Computed values

1. Pb₂Se₃ (R3̄c, no. 167), (0001) biaxial strain, ε∥ = +1%, ε⊥ = 0: vdW-DF computed band gap 0.00 eV
2. PbVO₃ (Pnma, no. 62), with the lattice vectors of CaVO₃: r²SCAN mean distance to the nearest neighbour 2.029 Å, mean distance from the Pb site to its 8 nearest neighbours 2.650 Å
3. Sr2Zn3Ga4Pb (P-4m2), +0.8% uniaxial strain along [110]: r²SCAN volume 22.0 Å³/atom
4. CuAlOSe (P4/nmm, no. 129), at p = 1 GPa: rev-vdW-DF2 density of states within about 0.2 eV of the Fermi level 0.252 states/eV per atom
5. TiSn₄S₄Se₆ (P3m1, no. 156): rev-vdW-DF2 computed smallest direct gap 0.290 eV
6. ZnS2O7 (P-1): DD-PBE0 computed smallest direct gap 9.309 eV
7. Ti₄SnN₂ (Cmcm, no. 63): PBEsol density of states within about 0.4 eV of the Fermi level 0.531 states/eV per atom
8. MnFe₄Co₄Ni (P4mm, no. 99): r²SCAN net magnetic moment 2.12 μB/atom